{"compound": "gaseous RuO", "method": "PBE0-D3(BJ)", "remark": "spin-orbit coupling is treated only roughly", "energy of the broken-symmetry triplet relative to the quintet [kJ/mol]": 54.4, "energy of the broken-symmetry singlet relative to the quintet [kJ/mol]": 76.8}